transition-state theory on r2SCAN+rVV10 run on clean TiN(100) surface, reaction Mo(cht)(CO)3 → Mo(cht)(CO)2* + CO* (and then CO leaves to the gas; Mo(cht)(CO)3 = tricarbonyl(cycloheptatriene)molybdenum) at a full inhibitor layer of ethanol (bound by EtOH → C2H5O* + ½ H2; 6.7 per nm²), 1.78 nm² slab cell, gas phase at 10 Pa (remark: not checked against measurements; a higher saddle may lie on the way; from a constrained structure, not a true saddle; with estimated vibrations) finished: log10 of the backward rate constant (s⁻¹) at 250 °C = 6.2, lg of the reactive collision probability at the surface at 250 °C = -24.9